DFT results

LDA gives FI3 (Cmc2_1) a lowest zone-center optical phonon frequency (negative if imaginary) of 15.93 cm^-1.
r2SCAN gives Cr3Te4 (R-3) a lowest zone-center optical phonon frequency (negative if imaginary) of 69.57 cm^-1.
PET-MAD-S 1.6 (machine-learned potential) gives C4GeSi4Sn (Cm) a lowest zone-center optical phonon frequency (negative if imaginary) of 112.3 cm^-1.
PET-OMat-S (machine-learned potential) gives InLuSr2Te4 (P2/m) a lowest zone-center optical phonon frequency (negative if imaginary) of 38.89 cm^-1.
SevenNet-0 (machine-learned potential) predicts that Cd7MgSeTe7 (R3m) has a lowest zone-center optical phonon frequency (negative if imaginary) of 13.55 cm^-1.
SevenNet-0 (machine-learned potential) predicts that Sr2ZrPbO6 (P21/c) has a lowest zone-center optical phonon frequency (negative if imaginary) of 73.60 cm^-1.
MACE-MPA-0 (machine-learned potential) predicts that HfRe3S4Te4 (R3m) has a lowest zone-center optical phonon frequency (negative if imaginary) of 66.95 cm^-1.
SevenNet-l3i5 (machine-learned potential) predicts that Co3Ni2Pt (P3m1) has a lowest zone-center optical phonon frequency (negative if imaginary) of 48.17 cm^-1.
r2SCAN gives In2Pb (Fm-3m) a lowest zone-center optical phonon frequency (negative if imaginary) of 77.76 cm^-1.
PBEsol gives Cu6InV (P4/mmm) (remark: not the ground state) a lowest zone-center optical phonon frequency (negative if imaginary) of 92.67 cm^-1.
PBEsol gives Bi2CuZr6 (P-62m) a lowest zone-center optical phonon frequency (negative if imaginary) of 76.68 cm^-1.
r²SCAN+D3(BJ) predicts that C7H7N5O2S (P-1) (at 1.5 GPa) has a lowest zone-center optical phonon frequency (negative if imaginary) of 53.06 cm^-1.
optB88-vdW predicts that B2 GaRu (+1.5% biaxial strain in the (001) plane, other dimensions held) has a lowest zone-center optical phonon frequency (negative if imaginary) of 192.6 cm^-1.
PBEsol predicts that Cl6KNaSr2 (R3) has a lowest zone-center optical phonon frequency (negative if imaginary) of 66.01 cm^-1, a direction-averaged optical dielectric constant of 2.563, a mean long-wavelength refractive index of 1.601 and a birefringence n∥ − n⊥ relative to the optic axis of -0.004.
SevenNet-0 (machine-learned potential) predicts that EuMgAl3 (I-4m2) has a lowest zone-center optical phonon frequency (negative if imaginary) of 81.04 cm^-1.
PBEsol gives Ge2HfMo2Ta (P4mm) a lowest zone-center optical phonon frequency (negative if imaginary) of 81.25 cm^-1.
SevenNet-l3i5 (machine-learned potential) gives Ag3FS3Te (R3m) a lowest zone-center optical phonon frequency (negative if imaginary) of 29.16 cm^-1.
LDA predicts that CaO4 (P2/m) has a lowest zone-center optical phonon frequency (negative if imaginary) of 77.87 cm^-1.
SevenNet-0 (machine-learned potential) gives Hf6SiW (Pm-3) a lowest zone-center optical phonon frequency (negative if imaginary) of 69.59 cm^-1.
PBEsol gives CdHg2Te4Zn (P-4m2) a lowest zone-center optical phonon frequency (negative if imaginary) of 24.07 cm^-1.
r²SCAN+D3(BJ) gives C20H18 (C2) (at 1.5 GPa) a lowest zone-center optical phonon frequency (negative if imaginary) of 61.10 cm^-1.
MACE-MPA-0 (machine-learned potential) predicts that BaLi2O4Sn (I-42m) has a lowest zone-center optical phonon frequency (negative if imaginary) of 118.8 cm^-1.
EAM (force field) predicts that PtTa2 (I4/mmm) (remark: doubtful: it relaxed to a cell whose proportions differ from the given one's by over 8%) has a lowest zone-center optical phonon frequency (negative if imaginary) of 56.29 cm^-1.
rVV10 gives C10H4Cl4N2O2 (C2/c) a lowest zone-center optical phonon frequency (negative if imaginary) of 22.62 cm^-1.
PET-OMat-S (machine-learned potential) predicts that Ag2Cu4Ni3Sn3 (P3m1) has a lowest zone-center optical phonon frequency (negative if imaginary) of 26.25 cm^-1.
PET-OMat-S (machine-learned potential) gives BGaN2 (R3m) a lowest zone-center optical phonon frequency (negative if imaginary) of 108.9 cm^-1.
PBEsol predicts that Ag2CdGeTe3Se (Cm) has a lowest zone-center optical phonon frequency (negative if imaginary) of 26.76 cm^-1.
MACE-MPA-0 (machine-learned potential) predicts that Ga2BN3 (Imm2) (at 10 GPa) has a lowest zone-center optical phonon frequency (negative if imaginary) of 153.9 cm^-1.
PBEsol predicts that FePt2Mn (Pmmm) (remark: not the ground state) has a lowest zone-center optical phonon frequency (negative if imaginary) of 90.81 cm^-1.
rev-vdW-DF2 predicts that Al2Mg2S3Te2 (P-3m1) has a lowest zone-center optical phonon frequency (negative if imaginary) of 31.90 cm^-1.
r2SCAN predicts that Cd2SSe3Zn2 (P3m1) has a lowest zone-center optical phonon frequency (negative if imaginary) of 29.41 cm^-1.
PET-OMat-S (machine-learned potential) predicts that Co10FeNi (Pmm2) has a lowest zone-center optical phonon frequency (negative if imaginary) of 72.45 cm^-1.